Crystal	Case	Functional	Remark	Core-level Si 2p3/2 binding energy (from the vacuum level of the adsorbate-free surface, calibrated to one measured line) [eV]	Core-level Si 2p3/2 binding-energy shift (relative to the substrate's own line) [eV]	Initial-state part of the Si 2p3/2 shift (relative to the substrate's own line) [eV]	Final-state (screening) part of the Si 2p3/2 shift (relative to the substrate's own line) [eV]
clean Si(100)-p(2×2) surface with asymmetric dimers	surface Si atom (bonded to 3 Si, and to N of the adsorbate; 0.4 Å below the adsorbate-free surface's top heavy atom) beside reacted SiH(NMe2)3 (split into C4H13N2Si (on Si) and C2H6N (on Si)), at a coverage of 0.85/nm²	r2SCAN ΔSCF on r2SCAN+rVV10 geometries	its lab check passed, but had no case like this; other products may be lower	105.01	0.77	0.65	0.12